formula  case  theory  remark  result
diamond cubic elemental silicon  complex formed by S on a lattice site and an O interstitial defect, charge +2, Cs symmetry, local vibrational mode: the highest of 2, an asymmetric Si-O-Si stretch  HSE06 at r2SCAN's lattice  -  harmonic wavenumber for a supercell of 64 lattice sites with single-k-point sampling 1143 cm-1
α-quartz silicon dioxide  complex formed by a substitutional F impurity at the O site and a substitutional F impurity at the O site, charge 0, C1 symmetry, local vibrational mode: the only one, mainly a stretch of Si-F, in a phonon gap  RPBE at r2SCAN's lattice  its lab check passed, but had no case like this; the structure may be metastable in r2SCAN  ν_harm 914 cm-1